When the bond-breaking step that turns adsorbed CCHCC into adsorbed CCCC plus hydrogen adatom on Al/Ru-terminated RuAl(110) is calculated with optB88-vdW//rev-vdW-DF2 (remark: the same calculation in rev-vdW-DF2 missed its lab check), the forward barrier Ea,fwd, referenced to the adsorbed reactant is 1.15 eV. When the reaction Rh(acac)(CO)2* → Rh(CH3C(O)CHC(CH2)O)(CO)2* + H* on Rh(100) (acac: acetylacetonate) is calculated with rev-vdW-DF2 (remark: this method missed its lab check), the forward barrier Ea,fwd, referenced to the adsorbed reactant is 0.50 eV and the energy of the activated complex relative to the reactant in the gas phase is -3.58 eV. We ran RPBE//rev-vdW-DF2 on the reaction CH3OH* → CH3* + OH* on Mo(110) precovered with 1.1 PhMe per nm² (1.75 nm² cell) and found that its forward barrier Ea,fwd, referenced to the adsorbed reactant is 0.97 eV and its activation energy of the reverse reaction from the separately adsorbed products is 2.55 eV. When the reaction NiCp(NO)* → Ni(Cp)* + NO* on Ni/Si-terminated NiSi(111) precovered with 4.3 I per nm² (1.16 nm² cell) is calculated with rev-vdW-DF2 (remark: this method missed its lab check on clean surfaces' barriers; the layer rearranges into a higher form than its reference, and a lower one may exist; a lower path, on which other bonds change too, may exist), the forward barrier Ea,fwd, referenced to the adsorbed reactant is 0.77 eV, the energy of the activated complex relative to the reactant in the gas phase is -1.31 eV and the ΔETS relative to the clean surface (gas-phase reference for both) is 1.19 eV. We ran rev-vdW-DF2 on the reaction Al(hfac)Cl2* → AlCl2* + hfac* on Al/Cu-terminated θ-CuAl2(101) (hfac: hexafluoroacetylacetonate) (remark: this method missed its lab check; the surface itself rearranges; DFT didn't follow the whole path) and found that its forward barrier Ea,fwd, referenced to the adsorbed reactant is 0.96 eV. When HCHO* dissociation to CH2* and O* on the Ru(0001) surface with 1.9 preadsorbed EtCp ligands per nm² (1.59 nm² cell) is calculated with r2SCAN+rVV10//rev-vdW-DF2 (remark: the same calculation in rev-vdW-DF2 missed its lab check on clean surfaces' barriers), the forward barrier Ea,fwd, referenced to the adsorbed reactant is 1.08 eV. When CCHCHCHC* → CHCHCHC* + C* on N/Ir(111) (N precoverage = 3.9 nm⁻²) (1.03 nm² cell) is calculated with optB88-vdW//rev-vdW-DF2 (remark: the same calculation in rev-vdW-DF2 missed its lab check on clean surfaces' barriers; the barrier may be too high, as the path starts above the reactants' lowest state; the saddle has no imaginary mode on a rigid slab; the layer rearranges into a higher form than its reference, and a lower one may exist), the forward barrier Ea,fwd, referenced to the adsorbed reactant is 1.86 eV, the activation energy of the reverse reaction from the separately adsorbed products is 0.49 eV and the ΔETS relative to the clean surface (gas-phase reference for both) is 0.98 eV. When the reaction SiH3CH3* → SiH2CH3* + H* on Si-terminated PtSi(011) (axes b < a < c) precovered with 3.8 CH2CHCH2 per nm² (1.58 nm² cell) is calculated with rev-vdW-DF2 (remark: this method missed its lab check on clean surfaces' barriers), the forward barrier Ea,fwd, referenced to the adsorbed reactant is 0.90 eV, the activation energy of the reverse reaction from the separately adsorbed products is 1.30 eV, the energy of the activated complex relative to the reactant in the gas phase is 0.53 eV and the ΔETS relative to the clean surface (gas-phase reference for both) is 0.48 eV. When the reaction Pt(CH3)(cod)* → Pt(CH3)* + cod* on Pt(111) (cod: 1,5-cyclooctadiene) is calculated with r2SCAN+rVV10//rev-vdW-DF2 (remark: the same calculation in rev-vdW-DF2 missed its lab check), the forward barrier Ea,fwd, referenced to the adsorbed reactant is 0.58 eV. We ran rev-vdW-DF2 on the bond-breaking step that turns adsorbed CCHNH2 into adsorbed CCHNH plus hydrogen adatom on Co/Si-terminated CoSi2(110) (remark: this method missed its lab check) and found that its forward barrier Ea,fwd, referenced to the adsorbed reactant is 1.04 eV. When the reaction Ni(EtCp)2* → Ni(cyclo[C(CHCH3)CHCHCHCH])(EtCp)* + H* on Al/Ni-terminated NiAl(110) precovered with 21.9 Ni per nm² (1.64 nm² cell) is calculated with RPBE//rev-vdW-DF2 (remark: the program warned about an electronic state), the forward barrier Ea,fwd, referenced to the adsorbed reactant is 0.81 eV and the energy of the activated complex relative to the reactant in the gas phase is 0.24 eV. When bond cleavage in adsorbed SiBr2Cl yielding SiBr2* + Cl* on the Mo/Si termination of tetragonal MoSi2(110) is calculated with RPBE//rev-vdW-DF2 (remark: the saddle has no imaginary mode on a rigid slab), the forward barrier Ea,fwd, referenced to the adsorbed reactant is 0.28 eV. When Si3H8* → SiH3SiH2* + SiH3* on C54-TiSi2(111) (Si-terminated) with 3.7 N(CH3)2/nm² preadsorbed (1.36 nm² cell) is calculated with optB88-vdW//rev-vdW-DF2 (remark: the same calculation in rev-vdW-DF2 missed its lab check on clean surfaces' barriers; an adsorbed state may be short-lived; it may split as it lands; the layer rearranges into a higher form than its reference, and a lower one may exist; a lower path, on which other bonds change too, may exist), the forward barrier Ea,fwd, referenced to the adsorbed reactant is 1.37 eV. When Si2Cl6* → SiCl2SiCl3* + Cl* on I-precovered, Si-terminated TaSi2(10-12) (5.2 I/nm²) (1.53 nm² cell) is calculated with optB88-vdW//rev-vdW-DF2 (remark: the same calculation in rev-vdW-DF2 missed its lab check on clean surfaces' barriers; the saddle has no imaginary mode on a rigid slab), the forward barrier Ea,fwd, referenced to the adsorbed reactant is 1.41 eV and the energy of the activated complex relative to the reactant in the gas phase is 0.64 eV. We ran rev-vdW-DF2 on dissociation of adsorbed CH3OH into CH2OH* and H* on Al-terminated Ni2Al3(10-11) (remark: this method missed its lab check) and found that its forward barrier Ea,fwd, referenced to the adsorbed reactant is 1.37 eV and its energy of the activated complex relative to the reactant in the gas phase is 0.44 eV. We ran optB88-vdW//rev-vdW-DF2 on the reaction Ti(CH3)2(Cp)* → Ti(CH3)(Cp)* + CH3* on Si/Ti-terminated Ti5Si3(0001) (remark: the same calculation in rev-vdW-DF2 missed its lab check; the program warned about an electronic state; the barrier may be far too high, as the path may not begin at the reactant's lowest pose) and found that its forward barrier Ea,fwd, referenced to the adsorbed reactant is 0.44 eV. We ran r2SCAN+rVV10//rev-vdW-DF2 on the reaction AlH2(CH3)* → AlH(CH3)* + H* on Al/Cu-terminated η2-CuAl(001) (axes b < c < a) (remark: the same calculation in rev-vdW-DF2 missed its lab check) and found that its forward barrier Ea,fwd, referenced to the adsorbed reactant is 0.77 eV and its energy of the activated complex relative to the reactant in the gas phase is -1.70 eV. We ran rev-vdW-DF2 on the reaction Cu(hfac)(vtms)* → Cu(hfac)* + vtms* on Cu(111) (hfac: hexafluoroacetylacetonate, vtms: vinyltrimethylsilane, SiC5H12) (remark: this method missed its lab check; only an estimate, as no saddle converged) and found that its forward barrier Ea,fwd, referenced to the adsorbed reactant is 0.77 eV and its energy of the activated complex relative to the reactant in the gas phase is -0.44 eV.